Simulation summary

Formula; Symmetry; System; Method; Remark; Result
InAsS₄; -; nanosheet, in-plane strain: +4%, biaxial; PBE+D3; doubtful: the average over energy may be far from the value at the Fermi level itself, and can even change the other way; D(E) averaged from about 0.2 eV below to about 0.2 eV above E_F 0.417 states/eV per atom
WNiCuAl; P4mm; -; PET-OMat-S (machine-learned potential); -; formation enthalpy -0.1 eV per atom